Simulation summary

| formula | symmetry | case | functional | ionization potential [eV] | observed |
|---|---|---|---|---|---|
| InAlN₂(11-20) surface | P3m1 | 5.0 Å film | HSE | 5.81 | - |
| α-SnO | P4/nmm | sheet, 4 layers | rev-vdW-DF2 | 4.45 | SnO (P4/nmm): ionisation energy = 4.65 eV (film, p-type, measured in air, photoelectron spectroscopy in air) |
| zinc blende aluminum monophosphide(110) surface | F-43m | 7.7 Å film | DFT-LDA | 5.92 | - |
| BaSrF₄(100) surface | P4/nmm | 8.4 Å film | GGA-PBE | 6.38 | - |